[HSE12] HfPd3Au2 intermetallic (#65): average volume per atom = 16 Å³/atom
[GGA-PBEsol] magnesium silver indium sulfide Mg2AgInS4 (#121) (remark: without LO-TO splitting): highest optical phonon frequency at Γ = 343 cm⁻¹